DFT results

HSE06 predicts that Li on Zn's site next to N on O's site in InGaZnO4 (space group P2/m) (Ga and Zn ordered in rows, charge -1, spin 1/2, on the O site with 2 Ga and 2 Zn at a mean 2.03 Å, about Cs symmetry, nucleus: In with 6 O at 2.15 to 2.22 Å, 3.14 Å from the atom with the most spin) has a ¹¹⁵In nuclear quadrupole coupling constant of 152 MHz, an EFG asymmetry parameter η of 0.84, an atomic spin population (Voronoi partitioning) of -0.001 electrons, a s-orbital spin population in the atom's PAW sphere of -0.001 electrons and a local p-channel spin population (PAW-sphere projection) of -0.002 electrons.

r2SCAN on HSE06 geometries gives Sn on In's site next to a vacancy of In in bixbyite In2O3 (space group Ia-3) (charge -1, spin 1/2, on the In site with 6 O at a mean 2.18 Å and the In site with 6 O at a mean 2.19 Å, about C1 symmetry, nucleus: In with 6 O at 2.16 to 2.20 Å, 2.2 Å from the atom with the most spin) (remark: this charge is never the stable one) a ¹¹⁵In nuclear quadrupole coupling constant of 159 MHz and an atomic spin population (Voronoi partitioning) of -0.006 electrons.